LDA run on Zr2I4BrCl in Pm, No. 6 (remark: doubtful: it includes the strain energy of another functional's geometry) finished: energy of mixing from ZrI2Cl and ZrI2Br in the Amm2 structure = -0.103 meV/atom
r2SCAN+D3(BJ) run on Zr4I8Br3Cl in Cm, No. 8 finished: energy of mixing from ZrI2Cl and ZrI2Br in the Amm2 structure = 0.123 meV/atom